DFT results

Compound, Method, Remark, Cahill-Pohl minimum thermal conductivity at 300 K [W m⁻¹ K⁻¹], Cahill-Pohl lower limit to the thermal conductivity at high T [W m⁻¹ K⁻¹], Longitudinal wave velocity [km/s], Transverse sound velocity v_t [km/s]
amorphous Ti84Te16 oxide, r²SCAN+rVV10, a learned potential made the glass, 1.1, 1.2, 5.62, 3.06
melt-quenched amorphous Hf0.7Zn0.3Ox, r²SCAN+rVV10, a learned potential made the glass, 0.90, 0.99, 4.70, 2.38
amorphous Hf33La26Al24Y17 oxide, r²SCAN+rVV10, a learned potential made the glass, 0.90, 1.0, 5.07, 2.60
amorphous Ge25Sb20Te55, r²SCAN+rVV10, a learned potential made the glass; its conductivities tend to be high, 0.26, 0.26, 2.35, 1.26
melt-quenched amorphous LaHfOx (La:Hf = 83:17), r²SCAN+rVV10, a learned potential made the glass, 0.71, 0.77, 4.43, 2.20
melt-quenched amorphous ZrSiTiOx (Zr:Si:Ti = 58:23:19), r²SCAN+rVV10, a learned potential made the glass, 1.1, 1.3, 6.04, 3.20
melt-quenched amorphous tin indium zinc oxide (Sn0.62In0.26Zn0.12O1.75), r²SCAN+rVV10, a learned potential made the glass, 0.94, 1.1, 5.15, 2.64
melt-quenched amorphous AlMgOx (Al:Mg = 78:22), r²SCAN+rVV10, a learned potential made the glass, 1.4, 1.8, 7.81, 4.29
melt-quenched amorphous SiAlOx (Si:Al = 85:15), r²SCAN+rVV10, a learned potential made the glass, 1.1, 1.2, 5.96, 3.60
melt-quenched amorphous As–Se (11 at.% As and 89 at.% Se), r²SCAN+rVV10, a learned potential made the glass; its conductivities tend to be high, 0.23, 0.24, 2.00, 1.07
amorphous In68Mg18Al14 oxide, r²SCAN+rVV10, a learned potential made the glass, 0.97, 1.1, 5.33, 2.73
"melt-quenched amorphous Ga–Ge–Se (17 at.% Ga, 28 at.% Ge and 55 at.% Se)", r²SCAN+rVV10, a learned potential made the glass; its conductivities tend to be high, 0.38, 0.39, 2.92, 1.62
"melt-quenched amorphous Si-Al-O-N (cation ratio Si:Al = 63:37, N/(N+O) = 0.19)", r²SCAN+rVV10, a learned potential made the glass, 1.3, 1.6, 7.21, 4.20
melt-quenched amorphous SnInSiOx (Sn:In:Si = 78:17:5), r²SCAN+rVV10, a learned potential made the glass, 0.96, 1.1, 5.24, 2.69
amorphous Zr50Ti30Pb20 oxide, r²SCAN+rVV10, a learned potential made the glass, 0.89, 0.98, 4.90, 2.56
melt-quenched amorphous AlHfSiOx (Al:Hf:Si = 76:12:12), r²SCAN+rVV10, a learned potential made the glass, 1.3, 1.6, 6.95, 3.73